Calculated properties

rhombohedral KCu₂BiCl₆ (R3̄) | r2SCAN meta-GGA | ΔH_f -1.1 eV per atom
trigonal Ti₃Pt₃Pb₂Si (P3m1) | GGA-PBEsol | Debye temperature derived from elastic moduli 272.5 K